Calculated properties

When TaNb₂Mo₃ [Cmmm, No. 65] is calculated with MACE-MPA-0 (machine-learned potential) (remark: without LO-TO splitting), the highest Γ-point phonon frequency is 235 1/cm.
When Hg3S2Se [Imm2] is calculated with vdW-DF3-opt1, the average volume per atom is 27 A^3/atom.
When Ca3MnCuO5 [Imm2] is calculated with DFT-PBEsol, the K0 is 120 GPa.
When NaLiSrSiO₄ [I4̄, No. 82] (-2% equibiaxial strain in (001)) is calculated with B1WC, the calculated Eg is 6.3 eV.
When Lu₄N₂TeSSe [Cm, No. 8] is calculated with vdW-DF-C09 (remark: doubtful: it includes the strain energy of another functional's geometry), the ΔE_mix vs. C2/m Lu₄N₂S₂Se and C2/m Lu₄N₂Te₂Se is 21.70 meV/atom.
When BeZnGe2As4 [I-4] is calculated with DFT-PBEsol, the K0 is 72 GPa.
When KLaF₄ [P4/mmm, No. 123] is calculated with DFT-PBEsol, the lowest optical-branch frequency at the BZ center (negative for an imaginary mode) is 117.7 1/cm, the Tr(κL)/3 at 300 K is 4.428 W/m·K, the in-plane (⊥ c) lattice thermal conductivity at 300 K is 5.494 W/m·K, the lattice thermal conductivity in the c direction at 300 K is 2.295 W/m·K and the average lattice thermal conductivity of the isotopically pure crystal at 300 K is 4.431 W/m·K.
When ordered Ba₀.₂₅Sr₀.₇₅S [P4/mmm, No. 123] is calculated with GW (G0W0 from PBEsol), the calculated Eg is 3.7 eV.